Computed values

Pt3Cu2 (space group R-3m) (at 5 GPa) was studied in PET-OMAD-S (machine-learned potential), where its cell volume per atom equals 13.4 A^3/atom.
Within DFT-PBEsol, Fe₃Co₂PdNi₆ (space group Pmm2) is found to have a formation energy per atom of -0.05 eV per atom.
Within r²SCAN+rVV10, PtReS4 (space group C2/m) is found to have a cell volume per atom of 18.3 A^3/atom.
Within DFT-HSE06, AgCuSnTe₃ (space group P2₁/m) is found to have a D(E) averaged from about 0.4 eV below to about 0.4 eV above EF of 0.361 states/eV per atom.
TaAu (space group P4/mmm) was studied in HSE12s, where its second-order elastic constant C13 equals 155.9 GPa, its second-order elastic constant C33 equals 316.7 GPa, its second-order elastic constant C44 equals 124.3 GPa, its Poisson's ratio (Voigt–Reuss–Hill average) equals 0.323, its isotropic aggregate VP equals 4.214 km/s and its transverse elastic wave velocity in the polycrystal equals 2.156 km/s.
Mg₃AsCl₃ (space group Pm) was studied in revTPSS, where its directional harmonic mean hole mass ⟨1/mh*⟩⁻¹ equals 0.540 m0.
C5H4N2O3Se2 (space group P-1) (at 6 GPa) was studied in r²SCAN+rVV10, where its cell volume per atom equals 9.6 A^3/atom.
Within DFT-HSE06, Li₄UO₅ (space group I4/m) (ε_biax = +1.5% in the (001) plane) is found to have a cell volume per atom of 10.1 A^3/atom.
Within DFT-HSE06, BaAgCuSe2 (space group Cmme) (remark: doubtful: the cell is unstable against strain in DFT) is found to have a Hill-averaged shear modulus GH of 16.41 GPa, an E_Hill of 43.98 GPa, a Poisson's ratio (Voigt–Reuss–Hill average) of 0.340, an isotropic aggregate VP of 3.283 km/s, a transverse elastic wave velocity in the polycrystal of 1.616 km/s and a Debye temperature derived from elastic moduli of 185.6 K.
Within MACE-MPA-0 (machine-learned potential), TaCu (space group Cmcm) (remark: doubtful: it relaxed to a cell whose proportions differ from the given one's by over 8%) is found to have a formation energy per atom of 0.08 eV per atom.
Ga5AlN2Sb4 (space group P3m1) (on the lattice of Ga5AlN2As4) was studied in DFT-HSE06, where its computed energy band gap equals 0.00 eV.
IrCu₃Al₆ (space group P3m1) was studied in PET-OMat-S (machine-learned potential), where its Hill-averaged shear modulus GH equals 62.19 GPa, its E_Hill equals 157.9 GPa, its second-order elastic constant C11 equals 193.7 GPa, its second-order elastic constant C12 equals 84.06 GPa, its second-order elastic constant C13 equals 52.69 GPa and its second-order elastic constant C33 equals 262.6 GPa.